Simulation summary

crystal; space group; case; method; vacuum work function [eV]
(40-1) B3Pd16 surface; C2/c, #15; -; r²SCAN; 5.0
(40-1) Cu2Te3Y surface; C2/m, #12; -; r²SCAN+rVV10; 5.2
Th5Pd2; C2/c; (11-1) surface; LDA; 3.6
(101) LuPt surface; Pnma, #62; -; r²SCAN; 2.9